Simulation summary

formula	space group	system	method	r2SCAN plasma energy including any spin-orbit correction [eV]
tetragonal Al3Hf	P4/mmm	-	the bands' velocities (r2SCAN, with PBEsol's spin-orbit correction)	3.78
hexagonal B8Hf3V	P6/mmm	spin-orbit: if heavy	the bands' velocities (r2SCAN, with PBEsol's spin-orbit correction)	4.62
tetragonal WSi2	I4/mmm	spin-orbit: if heavy	the bands' velocities (r2SCAN, with PBEsol's spin-orbit correction)	2.65
orthorhombic As3Lu4Se	Cmmm	spin-orbit: if heavy	the bands' velocities (r2SCAN, with PBEsol's spin-orbit correction)	4.12
rhombohedral K2Mo3O12Re	R-3m	spin-orbit: if heavy	the bands' velocities (r2SCAN, with PBEsol's spin-orbit correction)	3.61
tetragonal NTaV	P4/nmm	spin-orbit: if heavy	the bands' velocities (r2SCAN, with PBEsol's spin-orbit correction)	5.05
rhombohedral LaSbTeTh	R3m	spin-orbit: if heavy	the bands' velocities (r2SCAN, with PBEsol's spin-orbit correction)	4.18
tetragonal AlIr2O6	P4_2/mnm	spin-orbit: if heavy	the bands' velocities (r2SCAN, with PBEsol's spin-orbit correction)	1.79
tetragonal SbScSe	P4/nmm	-	the bands' velocities (r2SCAN, with PBEsol's spin-orbit correction)	4.97
tetragonal HfN2Sc	P4/mmm	-	the bands' velocities (r2SCAN, with PBEsol's spin-orbit correction)	6.83
tetragonal Os3ScTi2	P4/mmm	spin-orbit: if heavy	the bands' velocities (r2SCAN, with PBEsol's spin-orbit correction)	4.99
Li2AuSn	F-43m	spin-orbit: if heavy	the bands' velocities (r2SCAN, with PBEsol's spin-orbit correction)	6.53
tetragonal PW	I4_1md	spin-orbit: if heavy	the bands' velocities (r2SCAN, with PBEsol's spin-orbit correction)	5.04
monoclinic BiInLaSb	C2/m	spin-orbit: if heavy	the bands' velocities (r2SCAN, with PBEsol's spin-orbit correction)	3.11
PdPtZn2	P4/mmm	spin-orbit: if heavy	the bands' velocities (r2SCAN, with PBEsol's spin-orbit correction)	7.07
orthorhombic ordered Hf0.75Zr0.25B	Pmm2	spin-orbit: if heavy	the bands' velocities (r2SCAN, with PBEsol's spin-orbit correction)	4.91